PBEsol predicts that WSnO4 (space group P213) has a heat of formation of -1.9 eV atom⁻¹. Experiment gives WSnO4 (phase not stated) a formation enthalpy of -1163 kJ/mol (298 K).
MACE-MPA-0 (machine-learned potential) predicts that BiRbOTe (space group R3m) has a heat of formation of -0.9 eV atom⁻¹.
LDA predicts that RbKCdO2 (space group I4mm) has a heat of formation of -1.4 eV atom⁻¹.
r2SCAN gives HfBi2PbO6 (space group R3) a heat of formation of -1.9 eV atom⁻¹.
SCAN predicts that silver bismuth tungstate (space group I-4) (remark: doubtful: it includes the strain energy of another functional's geometry) has a heat of formation of -1.8 eV atom⁻¹.
r2SCAN gives Pd2Ta (space group Immm) a heat of formation of -0.5 eV atom⁻¹.
optB88-vdW predicts that Hf3TeS2H3Br3 (space group Cm) has a heat of formation of -1.3 eV atom⁻¹.
vdW-DF3-opt1 gives SnCdCuAgSe4 (space group I-4) (remark: doubtful: it includes the strain energy of another functional's geometry) a heat of formation of -0.3 eV atom⁻¹.
r2SCAN+SOC predicts that CuV2ZrN (space group P4/mmm) has a heat of formation of -0.6 eV atom⁻¹.
HSE06+D3(BJ) gives SnCdS3 (space group R-3) a heat of formation of -0.7 eV atom⁻¹.
HSE06 gives NaClF6 (space group R-3) a heat of formation of -1.0 eV atom⁻¹.
optB88-vdW gives Au2Sc3Mg3 (space group P-62m) a heat of formation of -0.5 eV atom⁻¹.
r2SCAN gives ZrTiGeSe6 (space group R3) (remark: doubtful: it includes the strain energy of another functional's geometry) a heat of formation of -0.9 eV atom⁻¹.
r2SCAN predicts that CuCd (space group P-6m2) has a heat of formation of 0.1 eV atom⁻¹.
HSE06 predicts that Al5Ga2P7 (space group Imm2) has a heat of formation of -0.7 eV atom⁻¹.
SCAN gives HfMnO3 (space group R-3) (remark: doubtful: it includes the strain energy of another functional's geometry) a heat of formation of -3.1 eV atom⁻¹.
OFR2 predicts that Ga3RuMg2 (space group R-3m) has a heat of formation of -0.3 eV atom⁻¹.
LDA gives HPbSeCl (space group C2/m) (remark: doubtful: it includes the strain energy of another functional's geometry) a heat of formation of -0.6 eV atom⁻¹.
MS2 gives InAl2As2Sb (space group P3m1) a heat of formation of -0.3 eV atom⁻¹.
MACE-MPA-0 (machine-learned potential) predicts that AuAgBa2 (space group P3m1) has a heat of formation of -0.3 eV atom⁻¹.
PBEsol gives CaAu3B (space group P4mm) a heat of formation of -0.3 eV atom⁻¹.
r2SCAN+rVV10 predicts that Pb2Cd3STe4 (space group R3m) has a heat of formation of -0.4 eV atom⁻¹.
r2SCAN+SOC gives KNS3 (space group R3m) (remark: doubtful: it includes the strain energy of another functional's geometry) a heat of formation of -0.1 eV atom⁻¹.
HSE06 predicts that Mo5Ta (space group P-3m1) has a heat of formation of -0.1 eV atom⁻¹.
PET-OMAD-S (machine-learned potential) gives cesium tin bromide (space group R-3c) a heat of formation of -1.3 eV atom⁻¹.
mBEEF gives Pb2MgS2Se (space group Immm) a heat of formation of -0.8 eV atom⁻¹.
r2SCAN-L predicts that Al6NbMo (space group Cmmm) has a heat of formation of -0.4 eV atom⁻¹.
optPBE-vdW gives Sn7S3Se4 (space group R3m) (remark: doubtful: it includes the strain energy of another functional's geometry) a heat of formation of -0.5 eV atom⁻¹.
r2SCAN gives Be2HgZnTe4 (space group Pmm2) a heat of formation of -0.4 eV atom⁻¹.
PBEsol predicts that Sc2SSe2 (space group C2/m) has a heat of formation of -1.8 eV atom⁻¹.
LDA predicts that ScBaLiSb2 (space group I-4m2) has a heat of formation of -1.0 eV atom⁻¹.
LDA predicts that Zn2SrGeP (space group I4mm) has a heat of formation of -0.5 eV atom⁻¹.